orthorhombic YCuS₂(001) covered by orthorhombic Cu₂SnTe₃(010) was studied in r2SCAN+rVV10 (remark: this method failed a lab check: work of separation), where its separation work equals 0.298 J/m².
Within r2SCAN+rVV10, monoclinic Hf₂Te(001) covered by rhombohedral Bi₃Se₄(0001) is found to have a separation work of 1.04 J/m², a d_min (film–substrate) of 2.56 Å and a contact potential of 1.24 eV.
Im-3m Ta(100) on Ibam Ba2ZnSb2(010) was studied in r2SCAN+rVV10 (remark: this method failed a lab check: work of separation), where its separation work equals 1.22 J/m².
Within r2SCAN+rVV10, tetragonal copper dialuminide (110) covered by cubic potassium(110), coincidence cell 4 is found to have a separation work of 1.12 J/m², a d_min (film–substrate) of 3.63 Å and a contact potential of -2.11 eV.
cubic holmium monotelluride (100) covered by cubic lanthanum monoselenide (100) was studied in r2SCAN+rVV10, where its separation work equals 1.17 J/m², its d_min (film–substrate) equals 2.81 Å and its contact potential equals -0.982 eV.
Within r2SCAN+rVV10, orthorhombic strontium carbonate (101) covered by rhombohedral ZnPdF₆(011̄2) is found to have a separation work of 0.782 J/m², a d_min (film–substrate) of 2.00 Å and an interface dipole of 1.90 eV.
Within r2SCAN+rVV10, cubic silver hexafluoroantimonate (100) covered by cubic lead selenide (100) is found to have a separation work of 0.660 J/m², a d_min (film–substrate) of 2.47 Å and an interface dipole of -0.699 eV.
Within r2SCAN+rVV10, Cmc21 Cs2S3(110) on R-3m Bi2Te3(0001) is found to have a separation work of 0.204 J/m², a d_min (film–substrate) of 3.42 Å and an interface dipole of -1.04 eV.
Pm-3m HfIr3(111) on Fm-3m Pt(111) was studied in r2SCAN+rVV10, where its separation work equals 5.26 J/m², its d_min (film–substrate) equals 2.72 Å and its contact potential equals -0.946 eV.
Within r2SCAN+rVV10, cubic barium zirconate (110) covered by cubic cesium lead bromide (110), coincidence cell 2 is found to have a separation work of 0.886 J/m², a d_min (film–substrate) of 2.37 Å and an interface dipole of 1.76 eV.
Within r2SCAN+rVV10, orthorhombic titanium monosilicide (210) covered by orthorhombic Y₄C₅(010), coincidence cell 4 is found to have a separation work of 2.26 J/m², a d_min (film–substrate) of 1.95 Å and a contact potential of -1.69 eV.
tetragonal indium(101) covered by hexagonal Zr₃Al₃C₅(0001), coincidence cell 2 was studied in r2SCAN+rVV10, where its separation work equals 1.71 J/m², its d_min (film–substrate) equals 2.76 Å and its contact potential equals -1.13 eV.